Calculated properties

According to PBEsol, Sr3InGa3O6(AsO4)2 (P321) has a bulk modulus of 85 GPa. At the r2SCAN+D4 level, Hf3SbS (P4/nmm) shows a bulk modulus of 94 GPa.